Na3AuO3 (space group No. 136), (101)-oriented surface by DFT (r2SCAN) → surface energy γ 0.57 J/m²
LiTa3C2S2 (space group R-3m) by DFT (r2SCAN) → shear elastic modulus 116 GPa, Young's modulus of elasticity 281 GPa